Ag4CuAl5 [P-6m2, No. 187] by r²SCAN → resistivity from phonons at 300 K (in the basal plane) 9.443 μΩ cm, resistivity from phonons at 300 K (along c) 9.049 μΩ cm, electron-phonon coupling constant λ 0.315, electrons' mean free path at 300 K 17.40 nm
Zr3MoRh2 [P4/mmm, No. 123] by r²SCAN → resistivity from phonons at 300 K (in the basal plane) 22.41 μΩ cm, resistivity from phonons at 300 K (along c) 31.29 μΩ cm, electron-phonon coupling constant λ 0.486, electrons' mean free path at 300 K 6.778 nm
LaCuSb [P63mc, No. 186], lattice parameters set to LaPtSb values by r²SCAN (remark: doubtful) → resistivity from phonons at 300 K (in the basal plane) 165.2 μΩ cm, resistivity from phonons at 300 K (along c) 186.7 μΩ cm, electron-phonon coupling constant λ 1.367, electrons' mean free path at 300 K 1.012 nm
PtPd2 [P-3m1] by r²SCAN → resistivity from phonons at 300 K (in the basal plane) 10.39 μΩ cm, resistivity from phonons at 300 K (along c) 10.47 μΩ cm, electron-phonon coupling constant λ 0.406, electrons' mean free path at 300 K 6.825 nm
TaIr3 [P63/mmc, No. 194], lattice parameters set to TaNi3 values by GGA-PBEsol → resistivity from phonons at 300 K (in the basal plane) 4.331 μΩ cm, resistivity from phonons at 300 K (along c) 3.276 μΩ cm, electron-phonon coupling constant λ 0.148, electrons' mean free path at 300 K 32.97 nm
BaIr2Sb2 [I4/mmm, No. 139] by r²SCAN → resistivity from phonons at 300 K (in the basal plane) 60.94 μΩ cm, resistivity from phonons at 300 K (along c) 44.23 μΩ cm, electron-phonon coupling constant λ 0.681, electrons' mean free path at 300 K 3.589 nm
V2GaC [R-3m, No. 166] by r²SCAN → resistivity from phonons at 300 K (in the basal plane) 24.60 μΩ cm, resistivity from phonons at 300 K (along c) 24.59 μΩ cm, electron-phonon coupling constant λ 0.399, electrons' mean free path at 300 K 5.319 nm
Hf4CN2 [I4/mmm, No. 139] by r²SCAN → resistivity from phonons at 300 K (in the basal plane) 40.42 μΩ cm, resistivity from phonons at 300 K (along c) 34.23 μΩ cm, electron-phonon coupling constant λ 0.759, electrons' mean free path at 300 K 3.449 nm
TiMo3 [P4/nmm, No. 129] by GGA-PBEsol → resistivity from phonons at 300 K (in the basal plane) 6.316 μΩ cm, resistivity from phonons at 300 K (along c) 14.08 μΩ cm, electron-phonon coupling constant λ 0.282, electrons' mean free path at 300 K 11.46 nm
CdAg3 [P-6m2, No. 187] by GGA-PBEsol → resistivity from phonons at 300 K (in the basal plane) 3.961 μΩ cm, resistivity from phonons at 300 K (along c) 3.210 μΩ cm, electron-phonon coupling constant λ 0.244, electrons' mean free path at 300 K 27.68 nm
ordered LuNiGe0.5Si0.5 [P-6m2, No. 187], lattice parameters set to La2Ni2GeSi values by GGA-PBEsol → resistivity from phonons at 300 K (in the basal plane) 35.35 μΩ cm, electron-phonon coupling constant λ 0.948, electrons' mean free path at 300 K 2.514 nm
CaNiSi2 [P63/mmc] by r²SCAN → resistivity from phonons at 300 K (in the basal plane) 14.76 μΩ cm, resistivity from phonons at 300 K (along c) 15.04 μΩ cm, electron-phonon coupling constant λ 0.318, electrons' mean free path at 300 K 10.55 nm